Task: estimate the PBEsol result for H at an interstitial site (Hᵢ) in GaSb (q = +1) (remark: its small supercell probably lowers the symmetry; the host's gap nearly or wholly closes in this functional; rough, as an atom is too loosely held to be harmonic).
Answer: on-site force constant of H along the softest direction 0.3 eV/Å², intermediate principal value of the onsite force-constant tensor Φ_ii of the hydrogen atom 0.3 eV/Å² and on-site spring constant k_max of hydrogen in the direction of greatest stiffness 11.2 eV/Å²